Computed values

Crystal & Symmetry & System & Theory & Remark & WF [eV] \\
\hline
ZrTaCoSi2 & I-4m2 & (100) surface, 5.7 Å film & GGA-PBEsol & - & 4.30 \\
AuAg$_4$In & Cmmm & (010) face, 12.5 Å film & r²SCAN & doubtful & 4.20 \\
CaAuZn2 & Cmcm & (001) surface, 10.2 Å film & r2SCAN+SOC & - & 3.89 \\
RuNi$_4$ & Immm & (010) face, 3.5 Å film & GGA-PBEsol & - & 5.14 \\
CsCl-type VRu & - & (110) face, 16.8 Å film & r²SCAN & - & 4.64 \\
La2Ni3Si2 & C2/m & (001) surface, 11.9 Å film & WC & - & 3.02 \\
BaIr$_2$As$_2$ & I4/mmm & (100) face, 8.1 Å film & optB88-vdW & doubtful & 3.24 \\
La$_3$Pd & Pnma & (100) face, 7.2 Å film & HSE & - & 2.82 \\
HfPtPd$_2$ & I4/mmm & (100) face, 5.9 Å film & GGA-PBEsol & - & 4.43 \\
ordered Sc$_{0.25}$In$_{0.25}$Ga$_{0.5}$N & C2/m & (010) face, 4.7 Å film & DFT-LDA & - & 4.69 \\
IrB$_2$ & Pmmn & (100) face, 7.8 Å film & MS-PBEl & - & 5.11 \\
CuTeSe & P213 & (001) surface, 9.4 Å film & HSE & - & 5.27 \\